DFT results

Formula & Symmetry & Case & Method & Result \\
\hline
Rb$_{2}$HgSe & Fm$\bar{3}$m & - & vdW-DF2 & Poisson's ratio (Voigt–Reuss–Hill average) 0.296; longitudinal acoustic velocity (polycrystalline average) 2.521 km/s; v$_{t}$ (polycrystal) 1.356 km/s; Debye temperature (elastic) 134.4 K \\
CdSnSiO$_{5}$ & C2/c & - & HSE06 & minimum distance from Si to its nearest neighbors 1.633 Å; longest Si bond length in the first coordination shell 1.637 Å \\
CaRhNiSi$_{2}$ & I$\bar{4}$m2 & -1.2% [110] uniaxial strain & HSEsol & theoretical band gap E$_{g}$ 0.00 eV \\
CuCdAlS$_{3}$ & Cm & - & HSE06 & electron effective mass 0.22 m_e \\